Computed values

Q: What does hybrid DFT (HSE06) give for Na2In2S3Te in C2?
A: The calculated Eg (direct) is 2.753 eV and the harmonic mean of the directional hole effective masses is 0.677 m₀.

Q: What does DFT (PBEsol) give for BrCl2Rb3 in P-3m1, trigonal (in the unit cell of K3Cl2Br)?
A: The electron effective mass m* is 0.37 m₀.

Task: estimate the rSCAN result for Zn2TlAlCl4 in Cm (remark: doubtful: it includes the strain energy of another functional's geometry).
Answer: E_f -1.0 eV/atom

Q: What does DFT (PBEsol) give for Hf2Cu6C in Fm-3m?
A: The E_f is 0.3 eV/atom.

Q: What does DFT (LDA) give for AgPt5 in P4/mmm, tetragonal ((100) plane strained biaxially by +1.6%)?
A: The density of states within about 0.2 eV of the Fermi energy is 1.395 states/eV per atom, the strain energy per atom is 8.991 meV/atom and the half-trace of the in-plane stress tensor (compression negative) is 6.000 GPa.

Q: What does MACE-MPA-0 (machine-learned potential) give for chalcopyrite cadmium silicon arsenide (external pressure of 2 GPa)?
A: The atomic volume is 24 A^3/atom.

Task: estimate the DFT (r2SCAN) result for As4Rb4TiZr in I222, orthorhombic (in the unit cell of Rb4ZrTiSb4).
Answer: compression modulus 5 GPa

Q: What does MACE-MPA-0 (machine-learned potential) give for InPd2Sn in P4/mmm, tetragonal?
A: The atomic volume is 19 A^3/atom.

Q: What does DFT (r2SCAN) give for AgAuK2Te2 in C2/m, monoclinic?
A: The calculated energy band gap is 2.1 eV.

Q: What does TM give for V2SnO6 in P-31m (spins alternating (0001) planes)?
A: The total magnetic moment per atom is 0.0 μ_B/atom.

Q: What does DFT (PBEsol) give for F6WY in Fm-3m, cubic (under biaxial strain of +1% in the (001) plane, other dimensions fixed)?
A: The density of states within about 0.2 eV of the Fermi energy is 1.612 states/eV per atom, the strain energy per atom is 2.465 meV/atom and the half-trace of the in-plane stress tensor (compression negative) is 2.471 GPa.

Q: What does r2SCAN+D3(BJ) give for C11H15CuCl2N2O2 in P1 (on the lattice of C11H15AuCl2N2O2)?
A: The calculated Eg (direct) is 0.733 eV.

Q: What does DFT (PBEsol) give for ordered Si0.25Ge0.75 in P-4m2, tetragonal?
A: The E_f is 0.0 eV/atom.

Q: What does SCAN give for Al2Mn in P4/mmm, tetragonal?
A: The total magnetic moment per atom is 0.6 μ_B/atom.

Q: What does r2SCAN+SOC give for Ti3Rh6In2Sn in Immm?
A: The density of states within about 0.4 eV of the Fermi energy is 0.411 states/eV per atom.

Task: estimate the PET-OMat-S (machine-learned potential) result for ordered YAs0.75P0.25 in Pm-3m, cubic.
Answer: longitudinal wave velocity of the polycrystalline aggregate 5.227 km s⁻¹, vt (polycrystal) 3.105 km s⁻¹ and θD from elastic constants 353.6 K